Calculated properties

[r2SCAN+U] SrCo2(PO4)2 (space group P-1): rigidity modulus = 41.0 GPa, Young modulus = 106 GPa, ν = 0.30, volumetric mass density = 4.26 g/cm^3, bulk modulus of elasticity = 82.5 GPa, A^U = 0.71
[r²SCAN] PuMnRuSi2 (space group I-4m2): 6d-projected electron count per Pu site in the occupied bands = 2.6, plutonium 6d band centre (filled states only, Fermi level at zero) = -3.30 eV, 5f-projected electron count per Pu site in the occupied bands = 5.3, plutonium 5f band centre (filled states only, Fermi level at zero) = -1.05 eV, 3d-projected electron count per Mn site in the occupied bands = 5.6, manganese 3d band centre (filled states only, Fermi level at zero) = -2.73 eV
[HSE06] Zr2S (space group Pnnm): computed electronic band gap = 0.00 eV
[r2SCAN+rVV10] SnBi3Sb4 (space group Amm2): 450 nm reflectance = 81 %, 550 nm reflectance = 80 %, 633 nm reflectance = 78 %, 650 nm reflectance = 78 %
[r²SCAN] BiCuW2O8 (space group P-1): energy above the hull (EAH) = 28 meV atom⁻¹, cohesive energy per atom = 5.62 eV/atom, volumetric mass density = 7.98 g/cm^3, formation energy per atom including spin-orbit coupling = -1.831 eV/atom
[r2SCAN+rVV10] CaBi2Se4 (space group Cmcm): CBM effective mass = 0.22 mₑ
[r²SCAN] CaLa3Ga2 (space group Pmc21): resistivity × MFP, worst axis = 45.1 ×10⁻¹⁶ Ω m², spin polarization of the current = 24 %
[r2SCAN+rVV10] K2CeBr4F2 (space group C2/m): formation enthalpy = -2.46 eV/atom
[r2SCAN shifted to the HSE06 gap] Y2Be2SiO7 (space group P-421m): direct optical absorption onset E_onset at 1 μm⁻¹ = 7.03 eV, computed onset–gap separation (E_onset − E_gap) = 0.03 eV, direct optical absorption onset E_onset at 10 μm⁻¹ = 7.66 eV, α_direct at λ = 589 nm = 0.00 per μm, maximum theoretical PV efficiency for a 0.5-micrometer-thick absorber (direct absorption only) = 0.0 %
[r2SCAN+U] K2Co(SeO4)2·6H2O Tutton's salt: ratio of bulk to shear moduli (K/G) = 2.49, P-wave velocity V_P = 3.99 km/s, shear wave velocity = 2.04 km/s, mean acoustic wave velocity = 2.29 km/s, T_D = 305 K, minimum lattice contribution to the thermal conductivity = 0.90 W/m·K
[r²SCAN] BaCu2S2 (space group I41/amd): average Bader charge of Ba = 1.49 e, average Bader charge of Cu = 0.36 e, average Bader charge of S = -1.10 e
[r²SCAN] Ca2In8Ga (space group P4/mmm): unscreened free-carrier plasma energy ħω_p = 5.57 eV, minimum unscreened plasma energy over polarizations = 5.03 eV, lowest plasmon energy = 11.41 eV, quasi-static Q_LSPR (−ε_1/ε_2) at 633 nm = 1.2, solar absorptance α_s (opaque) = 20 %, T_vis of a 10 nm film = 19 %